DFT results

| Formula | Space group | System | Method | Remark | Result |
|---|---|---|---|---|---|
| Zr5AlSn3 | P63/mcm | r2SCAN structure | GGA-PBEsol | - | (ρ₀λ)_a, constant mean free path 39.6 ×10⁻¹⁶ Ω m²; c-axis ρ₀λ figure of merit in the constant-mean-free-path approximation 11.5 ×10⁻¹⁶ Ω m²; ρλ (constant λ, from direction-averaged σ) 21.9 ×10⁻¹⁶ Ω m² |
| a-Al₂O₃ with a surface OH coverage of 7.2 per nm² | - | reaction [C6H13S]* + MoO2Cl2 → Cl* + [C6H13S]MoO2Cl at a full inhibitor layer of hexanethiol (bound by HexSH + OH* → C6H13S* + H2O; 4.5 per nm²), in-plane cell area 1.11 nm² | HSE06-D3(BJ)//r2SCAN+rVV10 | not checked against measurements; one patch of a glass that a learned potential made; the separated products may be too high; the slab has a lower form | overall reaction energy, separated reactants to separated products 0.21 eV |